Computed values

SCAN gives KIrS<sub>2</sub> in R3m ([0001] axis strained uniaxially by +1.5%) a V/N of 20.1 Å^3/atom.
PET-OMat-S (machine-learned potential) gives ScGaAlN<sub>3</sub> in I4mm a K<sub>0</sub> of 210 GPa.
HSE06 gives Hf<sub>2</sub>ZrCN<sub>2</sub> in P3m1 an electronic DOS in a window of about ±0.2 eV centered on the Fermi energy of 0.223 states/eV per atom, a Voigt–Reuss–Hill shear modulus of 185.5 GPa, a Hill-averaged Young's modulus of 450.6 GPa, a C<sub>11</sub> of 505.3 GPa, a C<sub>12</sub> of 137.8 GPa and a C<sub>13</sub> of 151.8 GPa.
LDA gives Mg<sub>6</sub>SeS<sub>5</sub> in P-62m a hole effective mass (harmonic mean over directions) of 0.532 m_e.